DFT results

When one N atom replacing one O atom in a-InGaZnO₄ cooled at a rate of 270 K ps⁻¹ (O site, pre-defect bonds 1.87/1.98 Å to Zn and 2.08/2.22 Å to In, E_F = E_C, vs. ½N₂ and ½O₂) is calculated with HSE06 (relaxed in HSE06) (remark: a learned potential made the glass; not checked against measurements, and a related check on crystals missed; one site in one model), the E_form, charge state 0 is 4.97 eV and the E_form, charge state -1 is 3.95 eV.

When an intact H₂ molecule in the interstitial space of amorphous In–Ga–Zn oxide (In/Ga/Zn = 1/1/4) (site-averaged next to voids, Fermi level at E_c, reference state: gaseous H₂) is calculated with hybrid DFT (HSE06) (remark: a learned potential made the glass; not checked against measurements), the defect formation energy (DFE) for q = 0, H₂ in molecular form is 0.23 eV.

When the reaction Zr-O + H2O → Zr-OH + H-O of one molecule with one Zr-O bond in a-ZrO₂ (lowest value found among bonds of this type) is calculated with r2SCAN+rVV10 (remark: this method missed its lab check on reaction energies; a learned potential made the glass; the search is unsure in glasses with a metal; the attacked bond doesn't fully break), the ΔE_rxn (vs. free molecule + empty glass, negative = favourable) is -1.26 eV.

When gaseous SeMe(SH)⁻ (doublet, anion of: methyl(sulfanyl)selenium) is calculated with ωB97X-D3(BJ), the net atomic charge of selenium in the Hirshfeld scheme is -0.34 e, the Hirshfeld charge on the CH₃ ligand is -0.15 e, the Hirshfeld charge on the SH ligand is -0.50 e, the Hirshfeld ρ_s(Se) is 0.54, the integrated Hirshfeld spin density on the methyl group is 0.03 and the Hirshfeld spin population on the sulfanyl ligand is 0.43.